Calculated properties

When LaCuZn (Pnma) is calculated with r2SCAN meta-GGA, the number of 3d electrons per zinc atom in filled states is 9.9 and the occupied Zn 3d band center relative to the Fermi level is -7.29 eV. When V2CSe2 (R-3m) is calculated with r2SCAN+rVV10, the number of 3d electrons per vanadium atom in filled states is 3.8, the occupied V 3d band center relative to the Fermi level is -2.95 eV, the number of 2p electrons per carbon atom in filled states is 3.4, the occupied C 2p band center relative to the Fermi level is -4.38 eV, the number of 4p electrons per selenium atom in filled states is 4.3 and the occupied Se 4p band center relative to the Fermi level is -3.49 eV. When Nb2IrS6 (C2/m) is calculated with r2SCAN+rVV10, the number of 5d electrons per iridium atom in filled states is 7.5, the occupied Ir 5d band center relative to the Fermi level is -4.48 eV, the number of 4d electrons per niobium atom in filled states is 3.9, the number of 3p electrons per sulfur atom in filled states is 4.4 and the occupied S 3p band center relative to the Fermi level is -4.13 eV. When Y-247 (Cmmm) is calculated with r2SCAN meta-GGA, the number of 5p electrons per barium atom in filled states is 5.9, the occupied Ba 5p band center relative to the Fermi level is -11.14 eV, the number of 4d electrons per yttrium atom in filled states is 1.2, the occupied Y 4d band center relative to the Fermi level is -3.67 eV, the number of 3d electrons per copper atom in filled states is 9.2 and the occupied Cu 3d band center relative to the Fermi level is -2.81 eV. We ran r2SCAN meta-GGA on YIrPdSi2 (I-4m2) and found that its number of 4d electrons per yttrium atom in filled states is 2.1, its occupied Y 4d band center relative to the Fermi level is -3.03 eV, its number of 5d electrons per iridium atom in filled states is 8.1, its occupied Ir 5d band center relative to the Fermi level is -3.56 eV, its number of 4d electrons per palladium atom in filled states is 9.2 and its occupied Pd 4d band center relative to the Fermi level is -4.52 eV. When Pd14Te (P-1) is calculated with r2SCAN meta-GGA, the number of 4d electrons per palladium atom in filled states is 9.3, the occupied Pd 4d band center relative to the Fermi level is -2.53 eV, the number of 5s electrons per tellurium atom in filled states is 1.7, the occupied Te 5s band center relative to the Fermi level is -12.45 eV, the number of 5p electrons per tellurium atom in filled states is 3.7 and the occupied Te 5p band center relative to the Fermi level is -5.38 eV. We ran r2SCAN meta-GGA on ScGa2Ge (P4/mmm) and found that its number of 3d electrons per scandium atom in filled states is 2.1, its occupied Sc 3d band center relative to the Fermi level is -2.58 eV, its number of 4s electrons per gallium atom in filled states is 1.2, its occupied Ga 4s band center relative to the Fermi level is -6.33 eV, its number of 4p electrons per gallium atom in filled states is 2.0 and its occupied Ga 4p band center relative to the Fermi level is -4.15 eV. We ran r2SCAN meta-GGA on La2BiInO7 (Imma) and found that its number of 2p electrons per oxygen atom in filled states is 4.9 and its occupied O 2p band centre relative to the VBM is -2.15 eV. We ran r2SCAN+rVV10 on PdSnBi (F-43m) and found that its number of 6s electrons per bismuth atom in filled states is 1.8, its occupied Bi 6s band center relative to the Fermi level is -10.93 eV, its number of 6p electrons per bismuth atom in filled states is 3.0 and its occupied Bi 6p band center relative to the Fermi level is -3.42 eV. When InS2BrO8 (C2/m) is calculated with r2SCAN meta-GGA, the number of 4p electrons per bromine atom in filled states is 4.6, the occupied Br 4p band centre relative to the VBM is -1.19 eV, the number of 2p electrons per oxygen atom in filled states is 4.8 and the occupied O 2p band centre relative to the VBM is -3.92 eV. We ran r2SCAN+rVV10 on K5Na3I8 (R-3m) and found that its number of 3p electrons per potassium atom in filled states is 6.0, its occupied K 3p band centre relative to the VBM is -12.33 eV, its number of 5p electrons per iodine atom in filled states is 5.7 and its occupied I 5p band centre relative to the VBM is -0.71 eV. When 6H-perovskite Ba3ZnRu2O9 is calculated with r2SCAN meta-GGA, the number of 2p electrons per oxygen atom in filled states is 5.1 and the occupied O 2p band centre relative to the VBM is -2.80 eV. We ran r2SCAN meta-GGA on YGaGe (P3m1) and found that its number of 4s electrons per germanium atom in filled states is 1.2, its occupied Ge 4s band center relative to the Fermi level is -9.70 eV, its number of 4p electrons per germanium atom in filled states is 2.9 and its occupied Ge 4p band center relative to the Fermi level is -3.83 eV. We ran r2SCAN+U on Ba(VO)2(PO4)2 (P2_1/c) and found that its number of 5p electrons per barium atom in filled states is 5.9, its occupied Ba 5p band centre relative to the VBM is -11.57 eV, its number of 3d electrons per vanadium atom in filled states is 3.0, its occupied V 3d band centre relative to the VBM is -3.34 eV, its number of 3p electrons per phosphorus atom in filled states is 1.0 and its occupied P 3p band centre relative to the VBM is -6.44 eV. We ran r2SCAN meta-GGA on Ca2Y2Au3 (R-3m) and found that its number of 4d electrons per yttrium atom in filled states is 2.2, its occupied Y 4d band center relative to the Fermi level is -2.00 eV, its number of 5d electrons per gold atom in filled states is 9.7 and its occupied Au 5d band center relative to the Fermi level is -5.00 eV. When WCo2Ni (I4/mmm) is calculated with r2SCAN meta-GGA, the number of 5d electrons per tungsten atom in filled states is 5.1, the occupied W 5d band center relative to the Fermi level is -3.47 eV, the number of 3d electrons per cobalt atom in filled states is 7.8, the occupied Co 3d band center relative to the Fermi level is -2.47 eV, the number of 3d electrons per nickel atom in filled states is 8.8 and the occupied Ni 3d band center relative to the Fermi level is -2.28 eV. We ran r2SCAN meta-GGA on CaZrPt2 (P4/mmm) and found that its number of 4d electrons per zirconium atom in filled states is 3.0, its occupied Zr 4d band center relative to the Fermi level is -3.42 eV, its number of 5d electrons per platinum atom in filled states is 9.1 and its occupied Pt 5d band center relative to the Fermi level is -3.55 eV. We ran r2SCAN meta-GGA on FeCoNiGa (F-43m) and found that its number of 4s electrons per gallium atom in filled states is 1.3, its occupied Ga 4s band center relative to the Fermi level is -8.06 eV, its number of 4p electrons per gallium atom in filled states is 2.9 and its occupied Ga 4p band center relative to the Fermi level is -4.33 eV. When K4CuSi2O7 (P-1) is calculated with r2SCAN+U, the number of 2p electrons per oxygen atom in filled states is 5.2 and the occupied O 2p band centre relative to the VBM is -2.68 eV. We ran r2SCAN+U+rVV10 on RbLiCuBr4 (P-1) and found that its number of 4p electrons per rubidium atom in filled states is 6.0, its occupied Rb 4p band centre relative to the VBM is -9.37 eV, its number of 3d electrons per copper atom in filled states is 9.5, its occupied Cu 3d band centre relative to the VBM is -3.22 eV, its number of 4p electrons per bromine atom in filled states is 5.6 and its occupied Br 4p band centre relative to the VBM is -1.40 eV. We ran r2SCAN meta-GGA on CaAu4Zn2Sn (R-3m) and found that its number of 5d electrons per gold atom in filled states is 9.8, its occupied Au 5d band center relative to the Fermi level is -4.67 eV, its number of 3d electrons per zinc atom in filled states is 10, its occupied Zn 3d band center relative to the Fermi level is -7.56 eV, its number of 5s electrons per tin atom in filled states is 1.8 and its occupied Sn 5s band center relative to the Fermi level is -6.91 eV. We ran r2SCAN meta-GGA on WO3 (P-421m) and found that its number of 5d electrons per tungsten atom in filled states is 3.0, its occupied W 5d band centre relative to the VBM is -4.33 eV, its number of 2p electrons per oxygen atom in filled states is 4.8 and its occupied O 2p band centre relative to the VBM is -2.67 eV. We ran r2SCAN+rVV10 on CsFeScSe3 (Cmcm) and found that its number of 5p electrons per cesium atom in filled states is 6.0, its occupied Cs 5p band center relative to the Fermi level is -9.30 eV, its number of 3d electrons per iron atom in filled states is 6.4, its occupied Fe 3d band center relative to the Fermi level is -3.74 eV, its number of 3d electrons per scandium atom in filled states is 1.7 and its number of 4p electrons per selenium atom in filled states is 4.9. We ran r2SCAN meta-GGA on La2Co7 (P6_3/mmc) and found that its number of 5d electrons per lanthanum atom in filled states is 2.6, its occupied La 5d band center relative to the Fermi level is -2.69 eV, its number of 4f electrons per lanthanum atom in filled states is 0.2, its occupied La 4f band center relative to the Fermi level is -1.80 eV, its number of 3d electrons per cobalt atom in filled states is 7.8 and its occupied Co 3d band center relative to the Fermi level is -2.50 eV. When Li3Sr3La5O12 (Pm) is calculated with r2SCAN meta-GGA, the number of 5d electrons per lanthanum atom in filled states is 1.2, the occupied La 5d band centre relative to the VBM is -1.92 eV, the number of 4f electrons per lanthanum atom in filled states is 0.2, the occupied La 4f band centre relative to the VBM is -1.08 eV, the number of 2p electrons per oxygen atom in filled states is 5.0 and the occupied O 2p band centre relative to the VBM is -1.31 eV. When Sr3Rh2Ga4 (C2/m) is calculated with r2SCAN meta-GGA, the number of 4d electrons per rhodium atom in filled states is 8.5, the occupied Rh 4d band center relative to the Fermi level is -2.26 eV, the number of 4s electrons per gallium atom in filled states is 1.4, the occupied Ga 4s band center relative to the Fermi level is -6.14 eV, the number of 4p electrons per gallium atom in filled states is 2.4 and the occupied Ga 4p band center relative to the Fermi level is -1.92 eV. When Sc4RuAl (F-43m) is calculated with r2SCAN meta-GGA, the number of 3d electrons per scandium atom in filled states is 1.8, the occupied Sc 3d band center relative to the Fermi level is -1.42 eV, the number of 4d electrons per ruthenium atom in filled states is 7.7, the occupied Ru 4d band center relative to the Fermi level is -2.15 eV, the number of 3p electrons per aluminum atom in filled states is 2.6 and the occupied Al 3p band center relative to the Fermi level is -2.32 eV. We ran r2SCAN meta-GGA on Mg3Ir3Ga2 (Immm) and found that its number of 5d electrons per iridium atom in filled states is 8.5, its occupied Ir 5d band center relative to the Fermi level is -2.36 eV, its number of 4s electrons per gallium atom in filled states is 1.1, its occupied Ga 4s band center relative to the Fermi level is -7.34 eV, its number of 4p electrons per gallium atom in filled states is 2.4 and its occupied Ga 4p band center relative to the Fermi level is -4.32 eV. When MgIn6Ga2 (Immm) is calculated with r2SCAN meta-GGA, the number of 4p electrons per gallium atom in filled states is 1.9 and the occupied Ga 4p band center relative to the Fermi level is -3.47 eV. We ran r2SCAN meta-GGA on La5AuSn3 (P6_3/mcm) and found that its number of 5d electrons per lanthanum atom in filled states is 2.1, its occupied La 5d band center relative to the Fermi level is -1.72 eV, its number of 4f electrons per lanthanum atom in filled states is 0.1, its occupied La 4f band center relative to the Fermi level is -1.34 eV, its number of 5d electrons per gold atom in filled states is 9.6 and its occupied Au 5d band center relative to the Fermi level is -4.96 eV. We ran r2SCAN+rVV10 on IrSCl (P3m1) and found that its number of 5d electrons per iridium atom in filled states is 7.6, its occupied Ir 5d band centre relative to the VBM is -2.76 eV, its number of 3p electrons per sulfur atom in filled states is 4.2, its occupied S 3p band centre relative to the VBM is -4.40 eV, its number of 3p electrons per chlorine atom in filled states is 5.4 and its occupied Cl 3p band centre relative to the VBM is -4.56 eV. When Ni12PtSb3 (P4/mmm) is calculated with r2SCAN meta-GGA, the number of 5p electrons per antimony atom in filled states is 3.6 and the occupied Sb 5p band center relative to the Fermi level is -5.41 eV.